{"formula": "AgMgY", "sg": "P-62m", "xc": "r2SCAN meta-GGA", "resistivity times mean free path along worst axis [×10⁻¹⁶ Ω m²]": 22.1}
{"formula": "Zr2GaSb", "sg": "P21/m", "xc": "r2SCAN meta-GGA", "field gradient Vzz (Ga) [×10²¹ V/m²]": -6.10, "field gradient's asymmetry (Ga)": 0.89, "quadrupole coupling size (Ga) [MHz]": 25.2, "highest NQR line (Ga) [MHz]": 14.2, "field gradient Vzz (Sb) [×10²¹ V/m²]": -8.32, "field gradient's asymmetry (Sb)": 0.42}
{"formula": "cotunnite (PbCl2)", "sg": "Pnma", "xc": "r2SCAN+rVV10", "field gradient Vzz (Pb) [×10²¹ V/m²]": 3.84, "field gradient's asymmetry (Pb)": 1}
{"formula": "Mn3Ca5Cl16", "sg": "Cm", "xc": "r2SCAN+U+rVV10", "magnetisation [T]": 0.092}
{"formula": "Nb5Te", "sg": "Cmmm", "xc": "r2SCAN meta-GGA", "nearest neighbours (Nb–Nb) [Å]": 2.86, "nearest neighbours (Nb–Te) [Å]": 2.89}
{"formula": "CuLa2Si3", "sg": "Fmmm", "xc": "r2SCAN meta-GGA", "energy of formation [eV per atom]": -0.81}
{"formula": "Tl3Ra", "sg": "P63/mmc", "xc": "r2SCAN meta-GGA", "permittivity at 633 nm (ε1)": -5.2, "permittivity at 633 nm (ε2)": 20}
{"formula": "C5H8N2O3", "sg": "P21", "xc": "r2SCAN+rVV10", "mean Bader basin volume (C) [Å³]": 6.3, "mean Bader basin volume (H) [Å³]": 4.6, "mean Bader basin volume (O) [Å³]": 17.2, "mean Bader basin volume (N) [Å³]": 13.1}